Calculated properties

r2SCAN+rVV10 run on RbHf4S8 (space group R-3m), neutral S vacancy, S-rich finished: E_f = 4.5 eV
r2SCAN run on Zr4ZnN3 (space group P6_3/mmc, No. 194), (10-12) facet finished: workfunction = 3.0 eV
r2SCAN+D4 run on HgAs2 (space group I4_122, No. 98), (411) facet finished: surface formation energy = 0.4 J m-2
r2SCAN run on In15Pb8SbO40 (space group Cm, No. 8) finished: enthalpy of formation = -1.5 eV/atom
r2SCAN run on hexagonal perovskite Ir2NiBa3O9 (remark: the crystal is unstable) finished: decomposition energy per O2 released = 1.55 eV per molecule
r2SCAN run on Cu16Gd15SbO48 (space group Cm, No. 8), (010) facet finished: surface formation energy = 1.5 J m-2
a search for hops corrected in HSE06 (with a learned potential, which alone relaxed some or all structures) run on calcium tellurate (space group Pbcn, No. 60) finished: HSE06 migration barrier of interstitial Cu along the lowest-energy path = 1.525 eV
r2SCAN run on SnNiP (space group P2_1/c, No. 14) finished: density = 6.88 g/cc, decomposition energy (negative if stable) = 33 meV atom⁻¹, cohesive energy (E_coh) = 4.06 eV/atom, electronic DOS g(EF) = 0.15 per eV per atom
r2SCAN run on YAsTe (space group Pnma, No. 62), treated as non-magnetic finished: enthalpy of formation = -1.4 eV/atom
r2SCAN run on Ni4VGe (space group C2/m, No. 12), (13-1) facet finished: surface formation energy = 2.0 J m-2
r2SCAN run on Pd2MgSi (space group Pnma, No. 62) finished: rigidity modulus = 25 GPa, elastic modulus (E) = 70 GPa
r2SCAN run on Pb3CrO6 (space group Cmc21) finished: average volume per atom = 17 Å^3/atom
the study of doping limits (r2SCAN, against HSE06's band edges) run on β-Ge3N4 (space group P63/m) finished: n-type pinning energy below the CBM = -0.46 eV, p-type doping limit above the VBM = 0.34 eV, min(n-type doping limit below CBM, p-type doping limit above VBM) = -0.46 eV
a search for hops corrected in HSE06 (with a learned potential, which alone relaxed some or all structures) run on Hf2ZrN4 (space group Pnma), ion: Cu, by: interstitial, directions: 1 finished: HSE06 migration barrier of interstitial Cu along the lowest-energy path = 0.954 eV
r2SCAN run on NiCo4Ho (space group P-6m2, No. 187), (10-10) facet finished: F adsorption energy (r2SCAN) = -2.804 eV
r2SCAN run on Ga2V4N (space group I4_1/amd, No. 141) finished: enthalpy of formation = -0.6 eV/atom
the RPA on the rivals' mixture (on r2SCAN's orbitals) run on Ti2CaO4 (space group Cmcm, No. 63) finished: energy above the mixture of competing phases (RPA) = 20 meV atom⁻¹
r2SCAN+rVV10 run on GaAg2BSe4 (space group I-4, No. 82) finished: minimum anti-site pair energy = 0.38 eV
DD-r2SCANH with spin-orbit coupling run on In2Ba3P4 (space group C2/c, No. 15) finished: calculated band gap = 2.0 eV
the study of a magnetic slab (r2SCAN) run on Co2FePb (space group Fm-3m) finished: bulk-to-surface increase in magnetic moment Δμ of the most strongly magnetic species = -0.05 μB
r2SCAN run on WRu3 (space group P63/mmc) finished: bulk modulus B = 334 GPa
HSE06 run on Tl2CdGeTe4 (space group I-42m) finished: calculated minimum direct band gap = 1.01 eV, calculated energy gap including spin-orbit interaction = 0.82 eV, density = 6.96 g/cc, decomposition energy (negative if stable) = 0 meV atom⁻¹
the study of a defect (r2SCAN+rVV10, against HSE06's band edges) run on tungsten diselenide (space group P6_3/mmc, No. 194), interstitial Ni (Ni_i) finished: defect formation enthalpy at mid-gap EF under the growth conditions most favourable to the defect = 1.11 eV, interstitial E_f at EF = Eg/2 (elemental chemical potential) = 1.11 eV
r2SCAN run on MgCu2SiSe3S (space group Cm, No. 8), neutral S vacancy (VS) finished: change in net spin moment caused by a single vacancy = 0.00 μB